DFT-PBEsol predicts that ordered InP0.625As0.25Sb0.125 (Amm2) has a bulk modulus of 59 GPa.
DFT-PBEsol gives Ni3ZrGe2 (P63/mmc) a bulk modulus of 175 GPa.
DFT-PBEsol predicts that MnZrGe (I4/mmm) has a bulk modulus of 156 GPa.
DFT-PBEsol gives Cu5Pd4 (I4/mmm) a bulk modulus of 182 GPa.
DFT-PBEsol predicts that GaAgSc2 (P4/mmm) has a bulk modulus of 89 GPa.
PET-MAD-S 1.6 (machine-learned potential) predicts that Mo3TaC4 (Pm-3m) has a bulk modulus of 298 GPa.
DFT-r2SCAN predicts that Fe2YLaCSi2 (Cm) has a bulk modulus of 106 GPa.
PET-OMat-S+D3(BJ) (machine-learned potential) predicts that chalcopyrite magnesium silicon diphosphide has a bulk modulus of 76 GPa.
r²SCAN+D3(BJ) gives Ga2InHg3Te3I3 (P31m) a bulk modulus of 21 GPa.
DFT-PBEsol predicts that Sc2Se2Te (Immm) has a bulk modulus of 45 GPa.
DFT-PBEsol predicts that half-Heusler TiIrAs (F-43m) has a bulk modulus of 187 GPa.
SevenNet-l3i5 (machine-learned potential) predicts that Ga4La9 (I4/m) has a bulk modulus of 29 GPa.